Calculated properties

When tetragonal SrKI₃ (space group P4/mbm) is calculated with PBE+D3+SOC (remark: doubtful), the hole mass (harmonic mean over directions) is 0.776 m_e.

When antifluorite Mg2Sn (space group Fm-3m) (at 1 GPa) is calculated with DFT (PBEsol), the lowest optical phonon at the zone centre (negative if imaginary) is 198.2 cm⁻¹.

When hexagonal stannic oxide (SnO₂) (space group P6₂22) is calculated with hybrid DFT (HSE06), the theoretical band gap is 3.7 eV. Experimentally, SnO2 (phase not stated) has a band gap of 3.6 eV (macroscopic bulk).

We ran PET-OMAD-S (machine-learned potential) on rhombohedral Al₄C₂Ge (space group R3m) and found that its volume is 14 Å³ per atom.

We ran DFT (PBEsol) on monoclinic Ni₃CoSi₈ (space group C2/m) (-0.5% [010] uniaxial strain) and found that its volume is 13 Å³ per atom.

When ilmenite-type zinc metagermanate is calculated with DFT (PBE), the electron effective mass is 0.21 electron masses.

We ran rev-vdW-DF2 on trigonal Ti₂S₃Se (space group P3m1) (constrained to the Sn₂S₃Se lattice) and found that its mean distance to the nearest neighbour is 2.517 Å and its mean distance from the Ti site to its 6 nearest neighbours is 2.531 Å.

We ran GFN1-xTB (tight binding) on trigonal Al₂PAs (space group P3m1) ((0001) biaxial strain, ε = +0.75%) and found that its energy relative to the unstrained cell is 1.071 meV/atom and its mean in-plane stress, positive in tension is 1.044 GPa.